Computed values

According to DFT (r2SCAN), Ni4PtFe2 (space group Cm) has a net spin moment of 1.33 μB per atom.

At the hybrid DFT (HSE06) level, the (100) surface of YFeB (space group P4/nmm) (12.3 Å film) shows a net spin moment of 0.64 μB per atom.